First-principles data

W at the Σ11 (113)[1-10] symmetric tilt grain boundary in bcc Mo, most stable site, one solute atom per 0.99 nm² / r2SCAN / distance between the tungsten solute and its closest molybdenum neighbor: 2.67 Å / atoms-in-molecules (AIM) charge of the W solute atom: -0.14 e / Voronoi polyhedral volume of the W solute atom: 15.6 Å^3
tungsten at the coincidence-lattice interface of molybdenum (110) with the nitrogen-terminated (0001) face of WC-type TaN, preferred site, area per solute 1.05 nm², surface cell ratio 15:14, relative rotation 0.4°, residual TaN strain 1.4% / -0.7% / r2SCAN (remark: an idealized interface, with no sites tried inside the TaN) / distance between the tungsten solute and its closest molybdenum neighbor: 2.68 Å / atoms-in-molecules (AIM) charge of the W solute atom: -0.18 e / atomic magnetic moment of the W solute, Hirshfeld partitioning: 0.00 μ_B / Voronoi polyhedral volume of the W solute atom: 15.8 Å^3